- rhombohedral Co2PtAl4 (R-3m, no. 166), R-3m ordering, 50% unlike pairs: BEEF-vdW (remark: doubtful: it includes the strain energy of another functional's geometry) energy relative to the R-3m order with 100% unlike pairs -46.10 meV/atom